{"formula": "methylated amorphous SiO2 with 2.8 Si-CH3/nm² and 1.4 OH/nm² (model of SiOCH)", "case": "reaction O-H* + CoCp2 → O-Co(C5H5)* + CpH (CoCp2 = bis(cyclopentadienyl)cobalt) at a full inhibitor layer of (dimethylamino)trimethylsilane (bound by SiMe3(NMe2) + H* → SiC3H9* + C2H7N; 0.7 per nm²), 1.45 nm² surface unit cell, gas-phase pressure of 10 Pa", "xc": "transition-state theory on HSE06-D3(BJ)//r2SCAN+rVV10", "remark": "not checked against measurements; its electronic state is in doubt; one patch of a glass that a learned potential made; the slab may have a lower form; with estimated vibrations", "log₁₀ of the net reaction rate per surface site (s⁻¹) at 150 °C, side reactions ignored": -13.2, "log₁₀ of the net reaction rate per surface site (s⁻¹) at 250 °C, side reactions ignored": -10.7, "log₁₀ of the net reaction rate per surface site (s⁻¹) at 350 °C, side reactions ignored": -9.0}
{"formula": "amorphous Al2O3 with 7.2 OH per nm²", "case": "reaction [C2H2N3]* + Mo(CO)6 → [C2H2N3]Mo(CO)5* + CO at a full inhibitor layer of 1,2,4-triazole (bound by triazole + OH* → C2H2N3* + H2O; 2.7 per nm²), 1.11 nm² cell, gas at 10 Pa", "xc": "transition-state theory on optB88-vdW//r2SCAN+rVV10", "remark": "not checked against measurements; an unconfirmed saddle; one patch of a glass that a learned potential made; the slab has a lower form; with estimated vibrations", "log₁₀ of the net reaction rate per surface site (s⁻¹) at 150 °C, side reactions ignored": -9.7, "log₁₀ of the net reaction rate per surface site (s⁻¹) at 250 °C, side reactions ignored": -7.8, "log₁₀ of the net reaction rate per surface site (s⁻¹) at 350 °C, side reactions ignored": -6.5}
{"formula": "NH2/NH-terminated amorphous Si3N4 (4.3 NH2/nm², 4.3 NH/nm²)", "case": "reaction Ru(tmm)(CO)3 → Ru(tmm)(CO)2* + CO (Ru(tmm)(CO)3 = tricarbonyl(trimethylenemethane)ruthenium) at a full inhibitor layer of dichlorodimethylsilane (bound by SiMe2Cl2 + H* → SiC2H6Cl* + HCl; 2.6 per nm²), less one molecule per cell,, 1.16 nm² surface unit cell, gas-phase pressure of 10 Pa", "xc": "transition-state theory on optB88-vdW//r2SCAN+rVV10", "remark": "not checked against measurements; an unconfirmed saddle; its edge-sharing tetrahedra may be unusually reactive; one patch of a glass that a learned potential made; the slab has a lower form; with estimated vibrations", "log₁₀ of the net reaction rate per surface site (s⁻¹) at 150 °C, side reactions ignored": -13.0, "log₁₀ of the net reaction rate per surface site (s⁻¹) at 250 °C, side reactions ignored": -10.5, "log₁₀ of the net reaction rate per surface site (s⁻¹) at 350 °C, side reactions ignored": -8.8}
{"formula": "clean (110) facet of W", "case": "reaction ethanedithiol → S* + C2H4* + S* + H* + H* (in which further bonds part too; ethanedithiol = 1,2-ethanedithiol), 1.13 nm² surface unit cell, gas-phase pressure of 10 Pa", "xc": "transition-state theory on rev-vdW-DF2//r2SCAN+rVV10", "remark": "this method missed its lab check on sticking probabilities; other bonds change too; the saddle covers only part of the step; the saddle may be that of another motion; with estimated vibrations", "log₁₀ of the net reaction rate per surface site (s⁻¹) at 150 °C, side reactions ignored": 4.4, "log₁₀ of the net reaction rate per surface site (s⁻¹) at 250 °C, side reactions ignored": 4.4, "log₁₀ of the net reaction rate per surface site (s⁻¹) at 350 °C, side reactions ignored": 4.3, "log₁₀ of the net reaction rate per surface site (s⁻¹) at 450 °C, side reactions ignored": 4.3}